DFT results

* MoAsBr in R3m, sheet, 1 layer: r²SCAN+rVV10 (remark: doubtful) E_vac − E_CBM 5.29 eV
* rutile GeO2(100) surface, t_film = 6.6 Å: PBE+D3(BJ) E_vac − E_CBM 6.59 eV
* monoclinic AsPS3 in P21/c, no. 14, two-dimensional crystal, 4-layer stack: r²SCAN+D4 E_vac − E_CBM 3.88 eV
* monoclinic BiSbS3 in P21/m, no. 11, two-dimensional crystal, layer count 1: PBEsol+D3(BJ) E_vac − E_CBM 5.24 eV
* orthorhombic Li2AgCl3(010) surface in Immm, no. 71, t_film = 13.1 Å: PBEsol E_vac − E_CBM 2.86 eV
* rhombohedral Sb2Se3, two-dimensional crystal, 3-layer stack: r²SCAN+rVV10 E_vac − E_CBM 4.92 eV [lab value: Sb2Se3 (Pnma): electron affinity = 4.15 eV]
* rhombohedral Hg3Zn2Se2Te3(11-20) surface in R3m, no. 160, t_film = 6.7 Å: LDA E_vac − E_CBM 4.17 eV
* zinc-blende AlP(110) surface, t_film = 9.7 Å: PBE E_vac − E_CBM 4.67 eV
* rhombohedral ZnSiN2(11-20) surface in R-3m, no. 166, t_film = 5.6 Å: RPBE E_vac − E_CBM 3.50 eV
* Ga2PSb, (11-20) film, about 8 Å thick: LDA E_vac − E_CBM 4.16 eV
* rhombohedral ordered Sn0.25Ge0.75(11-20) surface in R3m, no. 160, H-capped slab of thickness 8.5 Å: PBE E_vac − E_CBM 3.86 eV
* GeS, neutral V_S center in a sheet, periodic cell with 32 atoms: PBE (remark: doubtful) E_vac − E_CBM 3.76 eV